Simulation summary

## HoNaO12P4 (P2_1/c)
r²SCAN results
holmium 5d occupation number per atom: 1.1
occupied Ho 5d band centre relative to the VBM: -3.54 eV
phosphorus 3p occupation number per atom: 1.1
occupied P 3p band centre relative to the VBM: -5.57 eV
oxygen 2p occupation number per atom: 5.0
occupied O 2p band centre relative to the VBM: -2.72 eV

## BaMnO6U (P312)
r2SCAN+U results
magnitude of ms(Mn) with SOC: 2.61 μ_B
total spin moment M_spin with spin–orbit coupling (SOC): 3.00 μB per formula unit